Simulation summary

Task: estimate the DD-PBE0 on HSE06 geometries result for the complex formed by an In vacancy defect and a W substitutional on In in bixbyite In$_2$O$_3$ (No. 206) (charge +1, spin 1/2, on the In site with 6 O at a mean 2.18 Å and the In site with 6 O at a mean 2.19 Å, about C1 symmetry, nucleus: In with 6 O at 2.10 to 2.27 Å, 2.22 Å from the atom with the most spin) (remark: this charge is never the stable one).
Answer: site spin magnetisation (Voronoi-cell integration) -0.006 electrons